Calculated properties

Crystal, Space group, Case, Method, Remark, Result
disilicon dinitride oxide, "Cmc2₁, orthorhombic", "sinoite, cell setting a > b > c, stretched along [010] with the remaining stresses relaxed", DFT-r2SCAN, -, lateral strain in the [100] direction at 15% elongation -4.2 %; lateral strain in the [100] direction at 17.5% elongation -4.9 %; lateral strain in the [100] direction at 20% elongation -5.5 %; lateral strain in the [100] direction at 22.5% elongation -6.2 %; lateral strain in the [100] direction at 25% elongation -6.8 %; lateral strain in the [100] direction at 27.5% elongation -7.3 %
silica, "P4₁2₁2, tetragonal", "α-cristobalite structure, tension along [110] under uniaxial stress", DFT-r2SCAN, past the first instability in r2SCAN, lateral strain in the [001] direction at 14.7% elongation 3.5 %
zirconium nitride, "Fm3̄m, cubic", "relaxed [100] tensile loading at a fixed hydrostatic pressure of 4 GPa, with the pressurized crystal as the stress and strain reference", DFT-r2SCAN, -, transverse strain ε⊥ orthogonal to [010] and the load under an applied tensile strain of 1% -0.2 %; transverse strain ε⊥ orthogonal to [010] and the load under an applied tensile strain of 2.5% -0.4 %; transverse strain ε⊥ orthogonal to [010] and the load under an applied tensile strain of 5% -0.8 %; transverse strain ε⊥ orthogonal to [010] and the load under an applied tensile strain of 7.5% -1.1 %
TiAl, P4/mmm, "L10 structure, in tension along [101], other stresses relaxed", DFT-r2SCAN, "run without spin, though a magnetic state lies lower at the highest stress", lateral strain in the [010] direction at 13.8% elongation -9.1 %; lateral strain in the [010] direction at 15% elongation -10.1 %; lateral strain in the [010] direction at 17.5% elongation -13.0 %
ruthenium dioxide, "P4₂/mnm, tetragonal", "rutile-type structure, uniaxial tension along [110], other stresses relaxed", DFT-r2SCAN, "run without spin, though a magnetic state lies lower at the highest stress; past the first instability in r2SCAN", lateral strain in the [001] direction at 5% elongation -1.8 %; lateral strain in the [001] direction at 6.2% elongation -2.3 %; lateral strain in the [001] direction at 7.5% elongation -2.8 %; lateral strain in the [001] direction at 8.8% elongation -3.8 %; lateral strain in the [001] direction at 9.4% elongation -4.8 %
InP, P63mc, "wurtzite structure, in tension along [10-10], other stresses relaxed", DFT-r2SCAN, -, lateral strain in the [1̄21̄0] direction at 1% elongation -0.4 %; lateral strain in the [1̄21̄0] direction at 2.5% elongation -0.9 %; lateral strain in the [1̄21̄0] direction at 5% elongation -1.6 %; lateral strain in the [1̄21̄0] direction at 7.5% elongation -2.2 %; lateral strain in the [1̄21̄0] direction at 10% elongation -2.8 %; lateral strain in the [1̄21̄0] direction at 12.5% elongation -3.2 %
GeTe, R3m, "polar rhombohedral structure, in compression along [10-10], other stresses relaxed", DFT-r2SCAN, -, lateral strain in the [1̄21̄0] direction at 0.8% axial compression 0.2 %; lateral strain in the [1̄21̄0] direction at 2% axial compression 0.5 %; lateral strain in the [1̄21̄0] direction at 4% axial compression 1.1 %; lateral strain in the [1̄21̄0] direction at 6% axial compression 1.7 %; lateral strain in the [1̄21̄0] direction at 8% axial compression 2.3 %
tungsten, "Im3̄m, cubic", "ordered substitutional alloy with Sn occupying 1/16 of the W sites, uncharged W₁₅Sn ordered cell, symmetry Pm-3m, pulled along [100] under uniaxial stress", DFT-r2SCAN, -, lateral strain in the [010] direction at 1% elongation -0.3 %; lateral strain in the [010] direction at 2.5% elongation -0.7 %; lateral strain in the [010] direction at 5% elongation -1.5 %; lateral strain in the [010] direction at 7.5% elongation -2.2 %; lateral strain in the [010] direction at 10% elongation -3.0 %; lateral strain in the [010] direction at 12.5% elongation -3.9 %
platinum dialuminide, "Fm3̄m, cubic", "fluorite phase, relaxed tensile test along [100], constant confining pressure of 4 GPa, σ and ε referenced to the hydrostatically compressed crystal", DFT-r2SCAN, past the first instability in r2SCAN, transverse strain ε⊥ orthogonal to [010] and the load under an applied tensile strain of 40% -11.4 %; transverse strain ε⊥ orthogonal to [010] and the load under an applied tensile strain of 42.5% -11.7 %; transverse strain ε⊥ orthogonal to [010] and the load under an applied tensile strain of 45% -12.0 %; transverse strain ε⊥ orthogonal to [010] and the load under an applied tensile strain of 47.5% -12.4 %; transverse strain ε⊥ orthogonal to [010] and the load under an applied tensile strain of 50% -12.7 %; transverse strain ε⊥ orthogonal to [010] and the load under an applied tensile strain of 52.5% -13.0 %
copper, "Fm3̄m, cubic", "ordered substitutional alloy with Sc occupying 1/16 of the Cu sites, charge-neutral Cu₁₅Sc supercell (Im-3m) under uniaxial tensile stress along [110]", DFT-r2SCAN, -, lateral strain in the [001] direction at 7.5% elongation -7.7 %; lateral strain in the [001] direction at 10% elongation -11.8 %
germanium, "Fd3̄m, cubic", "ordered substitutional alloy with Sn occupying 1/16 of the Ge sites, neutral Ge₁₅Sn supercell, space group R3m, uniaxial tension along [111], all other stress components relaxed", DFT-r2SCAN, -, lateral strain in the [11̄0] direction at 1% elongation -0.1 %; lateral strain in the [11̄0] direction at 2.5% elongation -0.3 %; lateral strain in the [11̄0] direction at 5% elongation -0.6 %; lateral strain in the [11̄0] direction at 7.5% elongation -0.8 %; lateral strain in the [11̄0] direction at 10% elongation -0.9 %; lateral strain in the [11̄0] direction at 12.5% elongation -1.1 %
palladium silicide, "P6̄2m, hexagonal", "Fe₂P-type phase, stretched in the [101̄0] direction under uniaxial stress conditions", DFT-r2SCAN, past the first instability in r2SCAN, lateral strain in the [1̄21̄0] direction at 5% elongation -1.0 %; lateral strain in the [1̄21̄0] direction at 7.5% elongation -0.7 %; lateral strain in the [1̄21̄0] direction at 10% elongation -0.3 %; lateral strain in the [1̄21̄0] direction at 12.5% elongation 0.6 %; lateral strain in the [1̄21̄0] direction at 15% elongation 1.1 %; lateral strain in the [1̄21̄0] direction at 17.5% elongation 1.2 %
gallium oxide, "C2/m, monoclinic", "β-gallia structure, lattice parameters b < c < a, monoclinic angle 104°, compressed in the [001] direction with transverse and shear stresses relaxed", DFT-r2SCAN, past the first instability in r2SCAN, lateral strain normal to both the load axis and [010] at 12% axial compression 7.4 %; lateral strain normal to both the load axis and [010] at 14% axial compression 8.5 %; lateral strain normal to both the load axis and [010] at 16% axial compression 9.6 %; lateral strain normal to both the load axis and [010] at 18% axial compression 10.7 %; lateral strain normal to both the load axis and [010] at 20% axial compression 11.9 %; lateral strain normal to both the load axis and [010] at 22% axial compression 13.1 %